Computed values

According to DFT-r2SCAN, Sr3Ti2Nb2O12 (space group R3) has an E_f of -3.26 eV per atom.
At the DFT-r2SCAN level, Ru2Rh2Ga3Sn2 (space group Cmmm, no. 65) shows an E_f of -0.40 eV per atom.
At the DFT-r2SCAN level, Rh2HfGe (space group I4/mmm, no. 139) shows an E_f of -0.84 eV per atom.
According to r²SCAN+rVV10, TlBi2O4Cl (space group P4/mmm, no. 123) has an E_f of -1.27 eV per atom.
At the DFT-r2SCAN level, PtPb3 (space group Cmcm, no. 63) shows an E_f of -0.17 eV per atom.
At the DFT-r2SCAN level, 2H-copper indium oxide (space group P63/mmc, no. 194) shows an E_f of -1.33 eV per atom.
According to r²SCAN+D4, ThTeF2 (space group R3m, no. 160) has an E_f of -3.31 eV per atom.
At the r²SCAN+rVV10 level, Ca2BiI (space group I41/amd, no. 141) shows an E_f of -1.37 eV per atom.
At the DFT-PBE level, Rb3Au7 (space group Cmmm, no. 65) shows an E_f of -0.28 eV per atom.
At the r²SCAN+rVV10 level, 1T-PtSe2 (space group P-3m1) shows an E_f of -0.44 eV per atom.
At the DFT-r2SCAN level, ErHS (space group P4/nmm, no. 129) shows an E_f of -1.70 eV per atom.
At the DFT-PBE level, rock-salt lanthanum monoarsenide shows an E_f of -1.57 eV per atom. In the lab, it shows a formation enthalpy of -73 kcal/mol (NaCl structure).
At the r²SCAN+rVV10 level, Sr2InN (space group Cmcm, no. 63) shows an E_f of -0.68 eV per atom.
At the DFT-r2SCAN level, LaThN2 (space group I41/amd) shows an E_f of -1.67 eV per atom.
At the DFT-r2SCAN level, LaCu2Sn2 (space group P4/nmm, no. 129) shows an E_f of -0.50 eV per atom.
According to DFT-PBEsol, HfNF (space group P21/c, no. 14) has an E_f of -2.62 eV per atom.